First-principles data

## C14H10MnN6Ni (space group C2/m, #12)
r2SCAN+rVV10 results
remark: has imaginary modes
minimum phonon frequency (negative if imaginary): -47 cm⁻¹
ω_max: 3195 cm⁻¹

## TaMoO4 (space group Cmmm, #65)
r2SCAN+U results
remark: has imaginary modes
minimum phonon frequency (negative if imaginary): -51 cm⁻¹
ω_max: 814 cm⁻¹

## AgGaCr2O8 (space group P-3, #147)
DFT (r2SCAN) results
remark: has imaginary modes
minimum phonon frequency (negative if imaginary): -89 cm⁻¹
ω_max: 1042 cm⁻¹
frequency of the highest longitudinal optical (LO) mode at the Γ point: 1041 cm⁻¹

## MgSn(SO4)3 (space group R3c, #161)
DFT (r2SCAN) results
remark: has imaginary modes
minimum phonon frequency (negative if imaginary): -76 cm⁻¹
ω_max: 1382 cm⁻¹

## thortveitite-type Cd2As2O7
DFT (r2SCAN) results
remark: has imaginary modes
minimum phonon frequency (negative if imaginary): -66 cm⁻¹
ω_max: 990 cm⁻¹
frequency of the highest longitudinal optical (LO) mode at the Γ point: 990 cm⁻¹

## Ba3SrBi2O9 (space group P-3m1, #164)
DFT (r2SCAN) results
remark: has imaginary modes
minimum phonon frequency (negative if imaginary): -134 cm⁻¹
ω_max: 712 cm⁻¹

## Tl2PuCl6 (space group C2/m, #12)
r2SCAN+rVV10 results
remark: has imaginary modes
minimum phonon frequency (negative if imaginary): -16 cm⁻¹
ω_max: 304 cm⁻¹

## Na2FeO4 (space group Cmcm, #63)
r2SCAN+U results
remark: has imaginary modes
minimum phonon frequency (negative if imaginary): -48 cm⁻¹
ω_max: 930 cm⁻¹
frequency of the highest longitudinal optical (LO) mode at the Γ point: 930 cm⁻¹

## pyrargyrite (Ag3SbS3) (space group R3c)
DFT (r2SCAN) results
remark: has imaginary modes
minimum phonon frequency (negative if imaginary): -13 cm⁻¹
ω_max: 335 cm⁻¹

## Ca5NbN4F2 (space group Amm2, #38)
DFT (r2SCAN) results
remark: has imaginary modes
minimum phonon frequency (negative if imaginary): -57 cm⁻¹

## SrIrV2O8 (space group P-3m1)
DFT (r2SCAN) results
remark: has imaginary modes
minimum phonon frequency (negative if imaginary): -84 cm⁻¹

## Pb5Zr4TiO15 (space group Cm, #8)
DFT (r2SCAN) results
remark: has imaginary modes
minimum phonon frequency (negative if imaginary): -53 cm⁻¹
ω_max: 801 cm⁻¹
frequency of the highest longitudinal optical (LO) mode at the Γ point: 741 cm⁻¹